Computed values

We ran transition-state theory on HSE06-D3(BJ)//r2SCAN+rVV10 with a CCSD(T) cluster correction on the etch step (*Si)(*SiH)2SiH + HF(g) + H2O(g) → (*Si)(*SiH)SiHF + *SiH2 + H2O(g) (HF breaking the Si-Si chain bond, with H2O as the proton's relay) on Si(110), with one H on each top Si atom (1.25 nm² cell) (remark: r2SCAN+rVV10 missed its lab check on barriers; a lower path may exist) and found that its log10 of the elementary-step rate constant in s⁻¹ from the adsorbed state at T = 25 °C is -29.2, its log10 of the elementary-step rate constant in s⁻¹ from the adsorbed state at T = 250 °C is -12.3 and its log10 of the elementary-step rate constant in s⁻¹ from the adsorbed state at T = 600 °C is -3.3.
When an O atom (neighbours Ga at 1.83 Å (which has 4 O), In at 2.11 Å (6 O), In at 2.18 Å (6 O), In at 2.27 Å (6 O)) in InGaZnO₄ in the amorphous state (pristine structure from quench run 5, 1 eV line broadening, absolute energy scale set by the measured peak of ZnO) is calculated with LAK with a full core hole on r2SCAN geometries (remark: not checked against measurements; a learned potential made the glass), the O K-edge XAS peak cross-section (1st of 2 peaks) is 0.93 Mb and the maximum cross-section σ_max of O K-edge absorption peak 2 of 2 is 0.95 Mb.
We ran DFT (PBEsol) on rutile TiO₂ codoped with 1 In_Ti and 1 Cl_O per 8 f.u. (lowest-energy configuration found, relaxed to zero stress, space group Cm, parent rutile axes with a ≤ b) (remark: the same calculation in PBEsol on the r2SCAN+rVV10 structure missed its lab check) and found that its clamped-ion permittivity ε∞,a is 6.23, its high-frequency dielectric constant along b is 6.14 and its ε∞ (E ∥ c) is 7.15.
When the gas-phase dissociation PdMe2⁺ → PdMe + CH3⁺ is calculated with ωB97M-V//ωB97X-D3(BJ) (remark: not checked against measurements), the dissociation energy at 0 K is 3.57 eV.
When an O atom (neighbours Ga at 1.84 Å (which has 4 O), Zn at 1.86 Å (3 O), Zn at 1.95 Å (4 O); 3.68 Å from the defect) at an O vacancy holding one H (charge 0; as H on metal; the missing O was bonded to 1 In, 1 Ga and 2 Zn; nearest metals Ga at 1.8 Å, Zn at 2.3 Å, In at 2.5 Å, Zn at 2.5 Å and Ga at 3.4 Å) in amorphous In-Ga-Zn oxide (In:Ga:Zn = 1:1:2) is calculated with r2SCAN meta-GGA (remark: a learned potential made the glass; this form is never the stable one in HSE06), the atomic s spin population ρs in the PAW sphere is 0.005 electrons and the np↑ − np↓ within the atomic PAW sphere is 0.073 electrons.
When non-polar orthorhombic HfO₂ (space group Pbcn) doped with 6.25 cat.% Sc and charge-balanced by oxygen vacancies on 1.56% of oxygen sites (stress-free, Hf₃₀Sc₂O₆₃ SQS supercell, one configuration) is calculated with DFT (PBEsol) (remark: not checked against measurements), the energy relative to the polar orthorhombic Pca2_1 phase is 78.3 meV per formula unit.
We ran DD-r2SCAN + one-dimensional multiphonon theory with HSE06 coupling on Te on O's site in monoclinic HfO2 in P21/c (on the O site with 4 Hf neighbours at a mean 2.20 Å, net spin 0 μB at charge +6 and 1 μB at charge +5) (remark: it has rearranged away from the named sites; one charge is never the lowest (negative U); an unsure charge correction; one vibration describes it poorly; the host also self-traps holes; the repulsion is overstated; such values missed their lab check badly, and real capture can be far faster) and found that its hole capture cross section by direct multiphonon emission at 300 K for the defect in charge state +5 is 6.5e-24 cm².
When the Σ5 (310)[001] symmetric tilt grain boundary in fcc Ag is calculated with RPBE (remark: not checked against measurements), the work of separation of the interface is 0.94 J m⁻².
We ran RPA@PBEsol//r2SCAN+rVV10 on adsorption structure of SiH₄ on bare, non-hydroxylated α-Al₂O₃(0001) (associative (non-dissociative) adsorption at 0.73 nm⁻²) (remark: not checked against measurements; at best metastable, as a reacted form is lower in r2SCAN+rVV10) and found that its adsorption energy (negative if bound) is -0.38 eV.
When the Bi_Ti defect in anatase (titanium dioxide) (energetically preferred configuration in each charge state) is calculated with r2SCAN meta-GGA (remark: not checked against measurements), the P_min (q = +1, EF at VBM), lowest principal value of the elastic dipole tensor Pij (P > 0 for expansion) is 15.1 eV, the median eigenvalue of Pij for q = +1 and EF = Ev (positive = lattice expansion) is 15.2 eV and the elastic dipole tensor, max. principal value (q = +1, EF at VBM, > 0 for expansion) is 15.2 eV.
When rutile TiO₂ with 1 Ba_Ti and 2 H_i per 8-f.u. cell (stress-free monoclinic cell (Cm), most stable ordering examined, axes of the rutile prototype with a ≤ b, constant-strain values for one domain at 0 K) is calculated with r2SCAN+rVV10 with PBEsol's Born charges and ε∞ (remark: this method missed its lab check; the rutile cell is partly reconstructed; undoped rutile TiO2 comes out much too soft), the average total (electronic + ionic) dielectric constant is 34.2, the εs along a is 33.4, the b-axis static dielectric constant is 36.8 and the static permittivity εc is 32.6.
When N₂H₄(a) → 2 NH₂(a) over Mo(111) is calculated with rev-vdW-DF2 (remark: this method missed its lab check), the forward activation barrier from the adsorbed reactant is 0.26 eV and the apparent activation barrier, referenced to the gas-phase reactant is -1.22 eV.
We ran r2SCAN+rVV10 on the reaction PH3(g) → PH2* + H* (dissociative adsorption; PH2 goes to the Si atom and H to the C atom) at an atom of a step's edge and a top atom bonded to it (bare Si and bare C) on otherwise hydrogen-covered (0001̄) face of 4H-SiC with bilayer steps (lateral cell area of 2.62 nm²) and found that its net charge of the reacting C atom from Bader analysis of the transition state is -2.68 e, its net charge of the reacting Si atom from Bader analysis of the transition state is 2.78 e, its net charge of the reacting P atom from Bader analysis of the transition state is 0.83 e and its net charge of the reacting H atom from Bader analysis of the transition state is 0.06 e.
We ran r2SCAN+rVV10 on the band of the antisymmetric N-H stretch of NH2 bonded to N and Ru (one mode per cell) at the reacting site after the step N2H4 → NHNH2* + H* (N2H4 dissociates at a bond to H) on bare Ru(0001) (1.0 nm² cell) (remark: the product may have lower forms) and found that its average length of the stretching bonds is 1.021 Å and its k∥ (Cartesian, interatomic, along the bond) is 38.3 eV/Å².
When an O atom (bonded to 2 In and 1 Ga; 2.56 Å from the defect) at an O vacancy holding two H (charge +2; as one H on metal and a hydroxyl; the missing O was bonded to 2 In, 1 Ga and 1 Zn; nearest metals In at 2.0 Å, In at 2.2 Å, Ga at 2.2 Å, Zn at 2.9 Å and Ga at 3.4 Å) in amorphous mixed oxide of indium, gallium and zinc in the atomic proportions 3:1:2 is calculated with LAK on r2SCAN geometries (remark: such values missed their lab check; a learned potential made the glass), the ¹⁷O C_Q is 5.09 MHz.
When the aqueous conversion of [Cu(CHN4)(H2O)2] (T-shaped, singlet, ligand bound by 1 ring N) to [Cu(CHN4)(H2O)] (linear, singlet, ligand bound by 1 ring N) (balanced by liquid water; ligand, in any protonation state: tetrazolate) is calculated with ωB97M-V/SMD//B3LYP-D4 with 12 explicit outer waters and a learned potential's vibrations (remark: not checked against measurements; unsure by about 10 kJ/mol), the standard Gibbs free energy change at 25 °C is 8.0 kJ/mol.
When LuNiSn₄ in Cmmm (lattice constants a < c < b) is calculated with r2SCAN meta-GGA, the unit cell dimension a is 4.367 Å, the unit-cell parameter b is 28.240 Å and the lattice parameter c is 4.399 Å.
When adsorbed NH + adsorbed O → adsorbed OH + adsorbed N over Ir(211) is calculated with harmonic transition-state theory on optB88-vdW//rev-vdW-DF2 (remark: the same calculation in rev-vdW-DF2 missed its lab check on barriers), the log10 of the forward rate coefficient in s⁻¹ per surface site at 200 °C, for unit coverages of the reactants is 0.7, the log10 of the forward rate coefficient in s⁻¹ per surface site at 300 °C, for unit coverages of the reactants is 2.7, the log10 of the forward rate coefficient in s⁻¹ per surface site at 400 °C, for unit coverages of the reactants is 4.1 and the log₁₀(k_−1/s⁻¹), reverse step, per site with θ = 1 for each reacting adsorbate, T = 300 °C is 4.2.
When Mg at the Σ3 (112)[1-10] symmetric tilt grain boundary in fcc Rh (one solute atom per 0.71 nm²) is calculated with r2SCAN meta-GGA (remark: not checked against measurements), the energy change on moving the solute from a substitutional site in bulk Rh to the free-surface site where cleavage leaves it is -0.40 eV.
When the reaction C2* → 2 C* on Mo/N-terminated β-Mo2N(001) is calculated with r2SCAN+rVV10//rev-vdW-DF2 (remark: the same calculation in rev-vdW-DF2 missed its lab check; the saddle has no imaginary mode on a rigid slab; a lower path, on which other bonds change too, may exist), the forward activation barrier from the adsorbed reactant is 1.97 eV.
When the etch step (*N)3SiF + HF(g) → (*N)2SiF2 + *NH (HF breaking the Si-N back bond) on amorphous Si₃N₄ slab bearing 4.3 NH₂ and 4.3 NH per square nanometer of surface (fourfold-coordinated Si, initially 1.61 Å from F and 1.74/1.74/1.75 Å from its N neighbors, 1.75 Å bond dissociates, 1.16 nm² simulation cell) is calculated with RPBE//r2SCAN+rVV10 (remark: r2SCAN+rVV10 missed its lab check on barriers; its edge-sharing tetrahedra may be unusually reactive; one patch of a glass that a learned potential made; one site of one small amorphous model; the surface is metastable, as it has a lower form), the ΔE‡ relative to the adsorbed reactants is 1.87 eV, the relative TS energy (separated reactants = 0) is 1.60 eV and the reverse activation barrier is 0.68 eV.
We ran one-shot HSE06 on r2SCAN+rVV10 orbitals and geometries on a free-standing (111) slab of polar orthorhombic (Pca21) Hf₀.₅Zr₀.₅O₂ with 5 cation layers (polar c axis, layer-by-layer Hf/Zr ordering, 4 adsorbed HF per face per 45 Å² surface unit cell) (remark: not checked against measurements; some molecules are loosely bound and turn easily; sensitive to the arrangement of H; the k-mesh can miss a band edge) and found that its E_vac − E_CBM(bulk) at the positive polar face is 0.63 eV and its χ (bulk CBM, P⁻ surface) is 3.87 eV.
We ran PBE0-D3(BJ)//ωB97X-D3(BJ) on the gas-phase dissociative ionization e⁻ + V(O)Me3 → V(O)Me2 + CH3⁺ + 2 e⁻ (remark: not checked against measurements) and found that its minimum energy thermochemically required for the reaction at 0 K is 12.33 eV.
We ran RPBE//rev-vdW-DF2 on the (10-11) surface of TaSi2 in P6422 (outer planes as cut: Si/TaSi/Ta/TaSi at depths of 0.0/0.5/1.1/1.7 Å) (remark: not checked against measurements) and found that its specific surface energy (at mid-range chemical potentials) is 1.94 J m⁻².
We ran rev-vdW-DF2 on *N(CH₃)₂ → *CH₃NCH₂ + *H on RuAl(100) (Al-terminated) (remark: this method missed its lab check) and found that its forward activation barrier from the adsorbed reactant is 1.18 eV.
We ran DFT-LDA on cubic zinc-blende AlN with 12.5% of the cations substituted by Mg and 12.5% by Si (stress-free, Al₃₆Mg₆Si₆N₄₈ SQS supercell, one configuration) (remark: not checked against measurements) and found that its a-axis length is 4.351 Å.
We ran transition-state theory on HSE06-D3(BJ)//r2SCAN+rVV10 on the reaction O-SiMe3* + N2O → O-SiMe2(OMe)* + N2 (oxidant's insertion; following O-H* + SiMe3(NMe2) → O-SiMe3* + HNMe2; the grafted Si is bonded to one O of the surface) on silanol-terminated SiO₂(101) in the α-cristobalite structure, αOH = 4.9 OH/nm² (single silanols only) (lateral cell area of 1.63 nm²) (remark: not checked against measurements) and found that its log10 of the number of barrier crossings per second per free site from the gas at 1 Torr, 100 °C is -33.7, its log10 of the number of barrier crossings per second per free site from the gas at 1 Torr, 200 °C is -26.1, its log10 of the number of barrier crossings per second per free site from the gas at 1 Torr, 300 °C is -21.2, its log10 of the number of barrier crossings per second per free site from the gas at 1 Torr, 400 °C is -17.7, its log10 k_ads→TS (k in s⁻¹) at 100 °C is -27.0 and its log10 k_ads→TS (k in s⁻¹) at 200 °C is -18.8.
We ran r2SCAN meta-GGA on an In atom (neighbours O at 2.07, 2.09, 2.16 and 2.39 Å; H at 1.82 Å; nearest metal Zn at 3.03 Å; 1.82 Å from the defect) at interstitial H (charge -1; as H on metal; nearest metals In at 1.8 Å, Ga at 2.3 Å, Ga at 2.7 Å, Zn at 2.8 Å and Zn at 3.0 Å) in amorphous In-Ga-Zn oxide (In:Ga:Zn = 4:2:3) (remark: not checked against measurements; a learned potential made the glass; usually not the lowest form at this charge; without the cell's charged background, about 0.2 eV higher per unit of positive charge; with the core hole its sign may differ) and found that its initial-state indium 1s core-electron binding energy minus its mean value in the film without defects is -0.05 eV and its initial-state In 1s core-level binding energy shift relative to the same atom in the defect-free structure is -0.07 eV.
When the recoil ejection of GeH from the surface of hydrogen-terminated Si₀.₅Ge₀.₅ (100) in the 2×1 reconstruction with singly capped dimer atoms (kick 25° from the outward normal at a random open azimuth to the group GeH as a whole, which has 2 Ge-Ge and 1 Ge-Si bonds to the surface and whose Ge lies 1.45 Å below the highest atom, 1.22 nm² cell at 0 K, one trajectory after a recoil of 8.49 eV) is calculated with r2SCAN molecular dynamics, the potential energy change at 12.76 fs is 1.02 eV, the potential energy change at 25.32 fs is 2.75 eV, the potential energy change at 42.85 fs is 4.26 eV, the potential energy change at 62.13 fs is 4.57 eV, the potential energy change at 87.62 fs is 5.85 eV and the potential energy change at 119.79 fs is 6.49 eV.
When Al(CH3CH(CH2)CH3)3 adsorbed on Al-terminated θ-CuAl2(001) precovered with 2.7 CH3CH(CH2)CH3 per nm² (lateral cell area: 1.83 nm²) is calculated with RPBE//rev-vdW-DF2 (remark: the same calculation in rev-vdW-DF2 missed its lab check on clean surfaces; the layer rearranges into a higher form than its reference, and a lower one may exist; it may split as it lands; an adsorbed state may be short-lived; the search may have missed a lower arrangement of the layer), the ΔΔE_ads vs. clean surface (positive = weaker binding) is 1.80 eV.
When a Zn atom (neighbours O at 1.93, 1.93 and 2.02 Å; nearest metal Zn at 2.74 Å; 1.94 Å from the defect) at an O vacancy (charge +1; the missing O was bonded to 4 Zn; nearest metals Zn at 1.9 Å, Zn at 1.9 Å, Zn at 2.0 Å, Zn at 2.1 Å and Zn at 3.5 Å) in indium zinc oxide (amorphous, 1 In per 5 Zn) is calculated with LAK on r2SCAN geometries (remark: a learned potential made the glass; it may ionize in a larger cell; this form is never the stable one in HSE06), the atomic s spin population ρs in the PAW sphere is 0.034 electrons, the np↑ − np↓ within the atomic PAW sphere is 0.042 electrons and the net spin of d character in the atom's projector augmented-wave sphere is 0.006 electrons.
When the reaction HfCl4 → HfCl3* + Cl* at a full inhibitor layer of (dimethylamino)trimethylsilane (bound by SiMe3(NMe2) → SiC5H14N* + ½ H2; 1.8 per nm²) on clean platinum (111) surface (slab cell with a surface area of 1.67 nm²) is calculated with rev-vdW-DF2//r2SCAN+rVV10 (remark: not checked against measurements; the inhibitors move aside, over an unknown barrier; the top may be a constrained point on the way into the layer), the ETS − E(separated reactants) is -0.01 eV and the transition-state energy difference between the inhibited and uninhibited surfaces (inhibited − uninhibited, each at its best site) is 1.19 eV.